Simulation summary

Si dangling bond with two N and one O back bonds near the Si(001)/Si$_4$O$_5$N$_2$ interface, 4.1 Å into the amorphous Si4O5N2 from interface 1, total charge 0, reaction: Si-H + H′2 → Si-H′ + HH′ by HISS (remark: one path at one site in one model; not checked against measurements) → E$_a$,fwd 2.05 eV, reverse energy barrier 3.16 eV, reaction energy, ΔE -1.11 eV
single GeSe sheet adopting the SnS crystal structure, +2% strain in the AC direction, ZZ lattice constant fixed, relaxed from a polar geometry by DFT (PBEsol) (remark: not checked against measurements) → VBM relative to the vacuum level above -4.419 eV, CB edge position vs. top vacuum level -3.488 eV
the aqueous cleavage of the W-O bond of WO2(OH)-OWO2OH (a cluster model of WO3) by water (helped by NH3), 3 further explicit waters, etchant at 1 mol/L, hydrolysis by LC-ωPBE-D3(BJ)/SMD//B3LYP-D4 (remark: this method missed its lab check; the metal has fewer neighbors than in many solids, so may react far more easily than its film; the metal may hold too few waters; ωB97M-V's barriers on metals are below measured ones; forms with a further bridge, which can be much lower, were left out) → ΔG‡ at 25 °C (maximum rise in G from the reactants or any prior minimum) 51.5 kJ/mol, log10 k (Eyring, per bond, k in s⁻¹, 25 °C, 1 M etchant) 3.8
gas-phase dissociation CdMe2 → CdMe + CH3 by PBE0-D3(BJ)//ωB97X-D3(BJ) (remark: not checked against measurements) → BDE(0 K) 2.59 eV
missing O atom near the interface of amorphous Al$_2$O$_3$ with amorphous SiO$_2$, site in the amorphous Al$_2$O$_3$ film, 1.2 Å off interface 2, CN = 2 (Al) by HISS (remark: one site in one model; includes a wider rearrangement of the stack; not converged with the cell's size; a lower structure may be missing; the same calculation in HSE06 missed its lab check) → E$_t$ − E$_v$ (+2/0), a-Al$_2$O$_3$ 3.40 eV
3C-SiC (space group F-43m), F on C's site, in its lowest form at each charge by r2SCAN meta-GGA (remark: not checked against measurements) → lowest eigenvalue of the elastic dipole tensor in charge state +1, with the Fermi level at the VBM (positive for lattice expansion) -3.6 eV, P$_2$ (principal elastic dipole components ordered P$_1$ ≤ P$_2$ ≤ P$_3$, positive = expansive), q = +1, E$_F$ = E$_{VBM}$ 6.6 eV, maximum eigenvalue of the elastic dipole tensor P$_{ij}$ for q = +1 and E$_F$ = E$_{VBM}$ (positive = expansive) 17.0 eV
surface reaction CH$_2$CH(ads) + O(ads) → CH$_2$C(ads) + OH(ads) on Pt(111) by r²SCAN+rVV10//rev-vdW-DF2 (remark: the same calculation in rev-vdW-DF2 missed its lab check) → barrier height from the separately adsorbed reactants 1.49 eV
Mo(NH$_3$)(CO)$_3$ bound to the (001) face of β-Mo$_2$N terminated by both molybdenum and nitrogen by RPBE//rev-vdW-DF2 (remark: the same calculation in rev-vdW-DF2 missed its lab check) → reaction energy of formation from solid molybdenum and the gases CH$_4$, H$_2$O, NH$_3$ and H$_2$ 4.87 eV